Computed values

Crystal; Space group; Theory; Remark; Result
yttrium platinum sulfide Y4PtS2; R-3m; r²SCAN+rVV10; the magnetic order is undecided; "largest atomic moment 0.17 μB; magnetisation 0.00 T; size of the spin polarisation at Fermi level 0.00 %; lead of parallel spins over the best other order -1 meV per magnetic atom"
LuCo3NiB; Cmmm; r²SCAN+rVV10; -; "largest atomic moment 1.80 μB; magnetisation 0.00 T; size of the spin polarisation at Fermi level 0.00 %; lead of parallel spins over the best other order -11 meV per magnetic atom"
Li2NiO2; P-3m1; r²SCANh; the magnetic order is undecided; "largest atomic moment 1.68 μB; magnetisation 0.00 T; lead of parallel spins over the best other order -1 meV per magnetic atom"
TiFe48Sn15; Fmm2; r²SCAN; -; "largest atomic moment 2.78 μB; magnetisation 1.63 T; size of the spin polarisation at Fermi level 34 %"
CuTi8O10(O2)(SO4)7; P1; r²SCAN; -; "largest atomic moment 0.79 μB; magnetisation 0.02 T; lead of parallel spins over the best other order 1425 meV per magnetic atom"
CsNi(SCN)3; P2_1/c; r²SCAN+rVV10; -; "largest atomic moment 1.56 μB; magnetisation 0.00 T; lead of parallel spins over the best other order -1 meV per magnetic atom"
Ca3Cu12Sn16VO48; Fmm2; HSE06; the magnetic order is undecided; "largest atomic moment 2.24 μB; magnetisation 0.12 T; lead of parallel spins over the best other order -3 meV per magnetic atom"
tetragonal rutile vanadium dioxide; -; r²SCAN; -; "largest atomic moment 0.89 μB; magnetisation 0.40 T; size of the spin polarisation at Fermi level 100 %; lead of parallel spins over the best other order 20 meV per magnetic atom"